{"formula": "Co4PtNi4", "sg": "I4/mmm", "xc": "PBEsol+DMFT", "largest paramagnetic-state d-shell local moment at long times [Bohr magnetons]": 1.095, "largest instantaneous d-shell magnetic moment [Bohr magnetons]": 1.708, "QP mass enhancement": 2.542}
{"formula": "CuLaO3", "sg": "No. 14", "xc": "HSE06", "shortest nearest-neighbor distance [Å]": 1.799}
{"formula": "Ti5In2Bi", "sg": "I4/mmm", "case": "(100) surface, 4.2 Å film", "xc": "r2SCAN+rVV10", "vacuum work function [eV]": 4.12}
{"formula": "Co2ScTi", "sg": "No. 225", "case": "(110) slab, slab thickness = 4.3 Å", "xc": "optPBE-vdW", "remark": "doubtful: it includes the strain energy of another functional's geometry", "surface formation energy [J m⁻²]": 1.61}
{"formula": "BaZnBiSb", "sg": "I4/mmm", "case": "(100) surface, 9.1 Å film", "xc": "HISS", "remark": "doubtful: it includes the strain energy of another functional's geometry", "surface formation energy [J m⁻²]": 0.45}
{"formula": "Hf2NbPd9", "sg": "No. 123", "xc": "HSEsol", "density of states within about 0.4 eV of the Fermi energy [states/eV per atom]": 0.534}
{"formula": "Sc7Ga3N2", "sg": "Cmmm", "case": "neutral Sc vacancy (site 1 of 4), 24-atom cell", "xc": "LDA", "density of states within about 0.4 eV of the Fermi energy [states/eV per atom]": 0.581}
{"formula": "F4NbO8Ta3", "sg": "No. 25", "xc": "r²SCAN", "mixing enthalpy with respect to Imma TaO2F and Imma NbO2F [meV/atom]": -0.692}
{"formula": "DyPd2Sn", "sg": "No. 225", "case": "substitutional indium impurity at the tin site (InSn), 1 of 8 replaced", "xc": "SevenNet-l3i5 (machine-learned potential)", "substitution energy [eV]": 0.21}
{"formula": "AsGaIn4Sb4", "sg": "No. 119", "case": "(100) slab, slab thickness = 4.5 Å", "xc": "vdW-DF-cx", "E_vac − E_VBM [eV]": 4.70}
{"formula": "CrCs2F6", "case": "(110)-oriented film, ~13 Å thick, outermost F replaced by Br", "xc": "r²SCAN", "vacuum work function [eV]": 6.39}
{"formula": "Nb4O5", "sg": "No. 137", "case": "(001) slab, slab thickness = 9.6 Å", "xc": "r²SCAN", "average nearest-neighbour interatomic distance [Å]": 2.054, "z_max − z_min of the slab's atomic positions [Å]": 8.613, "shortest nearest-neighbor distance [Å]": 1.998}